Calculated properties

TaSi2 (tantalum disilicide) in P6_422, (0001) surface plane; optB88-vdW//rev-vdW-DF2 (remark: not checked against measurements); surface energy σ 2.39 J m-2
isolated neutral Ta–Ta atom pair, lowest state found, referenced to the free atoms; scalar-relativistic LDA (remark: not checked against measurements); pair potential V(r) at r = 0.9 Å 428.9 eV; pair potential V(r) at r = 1 Å 250.4 eV
substrate-free ZrO2 film with a thickness of 8 cation layers, cut parallel to the (011) plane of the polar Pca21 crystal, 3 adsorbed H2O per face in a 38 Å² cell, negative face given 1 H⁺ taken from the positive face, polar direction c; one-shot HSE06 on r2SCAN+rVV10 orbitals and geometries (remark: not checked against measurements; some molecules are loosely bound and turn easily; sensitive to the arrangement of H; the k-mesh can miss a band edge); depth of the bulk conduction band minimum below the vacuum level of the positive polar face 1.63 eV; bulk-based EA of the negatively polarized surface 1.85 eV
β-Si3N4 in P63/m, B on Si's site next to P on Si's site, charge +1, spin 1/2, about C1 symmetry, nucleus: Si with 4 N at 1.72 to 1.77 Å, 3.25 Å from the atom with the most spin; DD-PBE0 on HSE06 geometries (remark: the isotropic part lacks core polarization); Fermi-contact hyperfine coupling a for silicon-29 4.91 MHz; ²⁹Si dipolar hyperfine coupling T (A∥ = a_iso + 2T) -0.47 MHz
(010) 180° DW in polar Pca21-phase Hf0.250Zr0.750O2, tetragonal component switched, polar layers matched across the boundary, locally orthorhombic Pbca, one sample of random alloy disorder on 168 sites; r2SCAN+rVV10; mean Zr bond length inside a domain 2.159 angstrom; mean Hf bond length inside a domain 2.146 angstrom; avg. Zr bond length, DW region 2.157 angstrom; avg. Hf bond length, DW region 2.144 angstrom
Si at the Σ9 (114)[1-10] symmetric tilt grain boundary in fcc Rh, one solute atom per 1.23 nm²; RPBE (remark: the same calculation in r2SCAN missed its lab check); ΔE_seg for the most stable segregation site, bulk Rh substitutional reference (negative = attractive) -0.40 eV
(001)Si/SiO2 structure (model no. 3), Si atom (bonded to 1 O at 1.64 Å and 3 Si at 2.32 to 2.35 Å; 3.0 Å from the defect's centre; 2.4 Å into the Si from the interface) at a regular Si-Si bond with added H (charge 0; spin moment 1 μB; 0.5 Å into the Si from the interface) in a stack; r2SCAN ΔSCF on HSE06 geometries (remark: atoms' shifts narrowly missed their lab check; one small model of the interface; the mean of any spin-split line; the passivant doesn't stay bonded at the defect; the named bond stays whole, and another breaks; the frozen core made Si's shifts 12% too large in test molecules); ΔE_B(Si 2p) relative to the same atom in the defect-free system 0.03 eV
bare Ru(0001), inhibitor layer of hexamethyldisilazane (bound by SiMe3(NHSiMe3) → Si2C6H18N* + ½ H2), 1.57 nm² cell; optB88-vdW//r2SCAN+rVV10 (remark: r2SCAN+rVV10 missed its lab check on layers' densities and losses); areal density at saturation (limit: no sites left, or further molecules bound more than 0.9 eV less strongly than the first) 2.5 molecules per nm²